the cobalt scandium aluminum fluoride CoSc8Al7F48 in R-3, no. 148 was studied in PBE0 (remark: the magnetic order is undecided), where its total magnetic moment per atom equals 0.06 μB per atom. Within r²SCAN, ThPtAl3 in I4mm is found to have a total magnetic moment per atom of 0.00 μB per atom. SrCoO2 in Cmcm was studied in r²SCAN, where its total magnetic moment per atom equals 0.00 μB per atom. ErAlO3 (erbium orthoaluminate) in Pnma, no. 62 was studied in r²SCAN (remark: 4f moments left out), where its total magnetic moment per atom equals 0.00 μB per atom. rock-salt gallium(III) nitride in Fm-3m, no. 225 was studied in r2SCAN+rVV10, where its total magnetic moment per atom equals 0.00 μB per atom. Within r²SCAN, monoclinic LiYO2 in P21/c, no. 14 is found to have a total magnetic moment per atom of 0.00 μB per atom. Within r²SCAN, Ho6As5Br in C2/m, no. 12 (remark: 4f moments left out) is found to have a total magnetic moment per atom of 0.00 μB per atom. Within BEEF-vdW, TaRu7 intermetallic in P-6m2, no. 187 is found to have a total magnetic moment per atom of 0.00 μB per atom. Rb2PdSe2 in Immm was studied in r2SCAN+rVV10, where its total magnetic moment per atom equals 0.00 μB per atom. Within r²SCAN, ordered LiBr0.2Cl0.8 in R-3m, no. 166 is found to have a total magnetic moment per atom of 0.00 μB per atom. La4Ru intermetallic in I41/amd, no. 141 was studied in r²SCAN, where its total magnetic moment per atom equals 0.00 μB per atom. Within r2SCAN+rVV10, YMg8Cu4 in I4/mmm is found to have a total magnetic moment per atom of 0.00 μB per atom.